DFT results

At the TASK level, an O vacancy near the interface between amorphous HfO$_{2}$ and monolayer MoS$_{2}$, HfO$_{2}$ on top (4.2 Å into the amorphous HfO2 from interface 1, at a site bonded to 3 Hf) (remark: one site in one model; one charge is only metastable; the same calculation in HSE06 missed its lab check) shows an E(+1/0) − E$_{v}$, 1L-MoS$_{2}$ of 2.72 eV.

According to HISS, an O dangling bond (backed by two Al) near the interface of amorphous Al$_{2}$O$_{3}$ on monolayer MoS$_{2}$ (1.2 Å into the amorphous Al2O3 from interface 1) (remark: one site in one model; a metastable level in HSE06; the same calculation in HSE06 missed its lab check) has an E(0/-1) − E$_{v}$, 1L-MoS$_{2}$ of 0.34 eV.

At the r2SCAN+rVV10 level, an S vacancy with added 2 F near the interface of amorphous SiO2 on monolayer MoS2 (1.5 Å into the monolayer MoS2 from interface 1) (remark: one site in one model; one charge is only metastable; the defect moves or rebonds away from this site; includes a wider rearrangement of the stack; the same calculation in HSE06 missed its lab check) shows an E(-1/-2) − E$_{v}$, 1L-MoS$_{2}$ of 2.04 eV.

According to HSE06+D3(BJ), interstitial H near the interface of h-BN on monolayer MoS2 (3.6 Å into the h-BN from interface 2, bonded to 1 N at charge +1, bonded to 2 B at charge -1) (remark: one site in one model; a metastable level; not converged with the cell's size; this method missed its lab check) has an E(0/-1) − E$_{v}$, 1L-MoS$_{2}$ of 1.84 eV, a transition level below conduction band of monolayer MoS2 (0/-1) of 0.28 eV, a transition level above valence band of h-BN (0/-1) of 2.24 eV and a transition level below conduction band of h-BN (0/-1) of 3.29 eV.